Compound  System  Functional  e²qQ/h for ⁶⁹Ga [MHz]  η  Spin density integrated over the atom's Voronoi cell [electrons]  Local p-channel spin population (PAW-sphere projection) [electrons]  d-orbital spin population in the atom's PAW sphere [electrons]
wurtzite gallium mononitride  iron–sulfur defect pair (Fe_Ga–S_N), charge +1, spin 5/2, about C3v symmetry, nucleus: Ga with 3 N at 1.91 Å and 1 S at 2.26 Å, 3.75 Å from the atom with the most spin, mean of 3 alike  DFT-HSE06  42.5  0.07  0.006  0.002  0.002